Compound & Space group & System & Theory & Volume per atom [A^3/atom] \\
\hline
BaSrZrGeO6 & F-43m & - & MACE-MPA-0 (machine-learned potential) & 13 \\
Ti3NbCo12 & Cmmm & -2.25% (010) biaxial strain & TPSS & 11 \\